1. pristine molybdenum (110) substrate, surface Mo atom (bonded to 10 Mo, and to Si of the adsorbate; 0.1 Å above the adsorbate-free surface's top heavy atom) beside reacted SiMe3(NMe2) (split into C4H12NSi (on Mo) and CH3 (on Mo)), coverage = 0.89/nm2: r2SCAN on r2SCAN+rVV10 geometries (remark: other products may be lower) ground-state Bader charge of Mo 0.12 e, final-state partial charge on Mo from Bader analysis, including the charge of the core hole -0.33 e